compound & symmetry & system & functional & remark & result \\
\hline
Nb2CN & R-3m & +1.6% [0001] uniaxial strain, lateral dimensions fixed & DFT (PBE) & - & DOS within ~0.2 eV of E_F 0.316 states/eV per atom; ⟨v_F⟩ 7.167 10⁵ m/s; E_strained − E_unstrained 4.314 meV/atom; tension-positive uniaxial stress 7.559 GPa \\
WMoN & P2/m & +1.5% shear strain between [010] and [100] & DFT (PBE) & - & DOS within ~0.2 eV of E_F 0.571 states/eV per atom; E_strained − E_unstrained 0.834 meV/atom; shear stress 1.495 GPa \\
Nb3MoRu4 & Pmmm & at 5 GPa & DFT (PBEsol) & - & DOS within ~0.2 eV of E_F 1.234 states/eV per atom \\
KBi2 & Fd-3m & +3.6% biaxial strain in the (001) plane, other dimensions held & rSCAN & doubtful & DOS within ~0.2 eV of E_F 0.613 states/eV per atom \\